crystal; space group; method; near-Fermi-level density of states (DOS, window half-width ≈ 0.2 eV) [states/eV per atom]; electron spin polarization in an energy window around E_F [%]; max. atomic spin moment m_s [μB]
CoNiPt2; P-6m2; TM; 1.157; -67.92; 2.005